DFT results

HSE06 with independent particles run on CrH3 (R-3c), wavelength: 193 finished: absorption coefficient at 193 nm on HSE06's bands = 89.75 per μm, electronic permittivity by independent particles on HSE06's bands = 5.30, Abbe number on HSE06's bands = 11.0
HSE06 with independent particles run on ordered Mg₀.₅Hg₀.₅S (R-3m, #166), wavelength: 193 finished: absorption coefficient at 193 nm on HSE06's bands = 63.10 per μm, electronic permittivity by independent particles on HSE06's bands = 5.11, Abbe number on HSE06's bands = 12.7
HSE06 with independent particles run on Bi5GaF6 (R32), wavelength: 193 finished: absorption coefficient at 193 nm on HSE06's bands = 119.48 per μm, electronic permittivity by independent particles on HSE06's bands = 10.04
HSE06 with independent particles run on LaNO₅Ta₂ (P4/mmm, #123), wavelength: 193 finished: absorption coefficient at 193 nm on HSE06's bands = 66.12 per μm, electronic permittivity by independent particles on HSE06's bands = 4.99
HSE06 with independent particles run on BaF₆Ni (R-3m, #166), wavelength: 193 finished: absorption coefficient at 193 nm on HSE06's bands = 19.41 per μm, electronic permittivity by independent particles on HSE06's bands = 2.94, Abbe number on HSE06's bands = 20.2
HSE06 with independent particles run on CoBO3 (R-3c), wavelength: 193 finished: absorption coefficient at 193 nm on HSE06's bands = 80.58 per μm, electronic permittivity by independent particles on HSE06's bands = 4.53, Abbe number on HSE06's bands = 21.6
HSE06 with independent particles run on Bi₃NbO₇ (C222₁, #20), wavelength: 193 finished: absorption coefficient at 193 nm on HSE06's bands = 91.58 per μm, electronic permittivity by independent particles on HSE06's bands = 5.55, Abbe number on HSE06's bands = 16.2
HSE06 with independent particles run on CsHSi₈ (P2₁/m, #11), wavelength: 193 finished: absorption coefficient at 193 nm on HSE06's bands = 167.19 per μm, electronic permittivity by independent particles on HSE06's bands = 9.33
HSE06 with independent particles run on AgScO2 (R-3m), wavelength: 193 finished: absorption coefficient at 193 nm on HSE06's bands = 46.98 per μm, electronic permittivity by independent particles on HSE06's bands = 4.42, Abbe number on HSE06's bands = 23.5
HSE06 with independent particles run on CuNbO₃ (R-3c, #167), wavelength: 193 finished: absorption coefficient at 193 nm on HSE06's bands = 73.28 per μm, electronic permittivity by independent particles on HSE06's bands = 6.62
HSE06 with independent particles run on delafossite CuO₂Sc (R-3m, #166), wavelength: 193 finished: absorption coefficient at 193 nm on HSE06's bands = 52.10 per μm, electronic permittivity by independent particles on HSE06's bands = 4.35, Abbe number on HSE06's bands = 16.0
HSE06 with independent particles run on trirutile-type MgO₆Ta₂, wavelength: 193 finished: absorption coefficient at 193 nm on HSE06's bands = 64.46 per μm, electronic permittivity by independent particles on HSE06's bands = 4.20, Abbe number on HSE06's bands = 31.7
HSE06 with independent particles run on LuSb3O6 (Pc), wavelength: 193 finished: absorption coefficient at 193 nm on HSE06's bands = 70.45 per μm, electronic permittivity by independent particles on HSE06's bands = 4.80, Abbe number on HSE06's bands = 18.9
HSE06 with independent particles run on Bi₈F₆Si (P422, #89), wavelength: 193 finished: absorption coefficient at 193 nm on HSE06's bands = 120.14 per μm, electronic permittivity by independent particles on HSE06's bands = 10.40
HSE06 with independent particles run on AgTaO3 (R-3c), wavelength: 193 finished: absorption coefficient at 193 nm on HSE06's bands = 66.31 per μm, electronic permittivity by independent particles on HSE06's bands = 4.95, Abbe number on HSE06's bands = 20.4
HSE06 with independent particles run on Ba3Mg2As2F4 (I4/mmm), wavelength: 193 finished: absorption coefficient at 193 nm on HSE06's bands = 103.22 per μm, electronic permittivity by independent particles on HSE06's bands = 4.88